{"compound": "rhombohedral BiAs3Te6", "space_group": "R3m", "system": "(10-17)-oriented surface", "method": "r2SCAN+rVV10", "surface energy [J m-2]": 0.36}
{"compound": "hexagonal LiMgIn", "space_group": "P63/mmc", "system": "(10-12)-oriented surface", "method": "r2SCAN meta-GGA", "surface energy [J m-2]": 0.63}
{"compound": "monoclinic Cu2SiTe3", "space_group": "Cc", "system": "(1 0 0)-oriented surface", "method": "r2SCAN meta-GGA", "remark": "may be polar", "surface energy [J m-2]": 0.40}
{"compound": "BaTe3", "space_group": "P-421m", "system": "(201) surface", "method": "r2SCAN+rVV10", "remark": "perhaps lowered by a distortion", "surface energy [J m-2]": 0.47}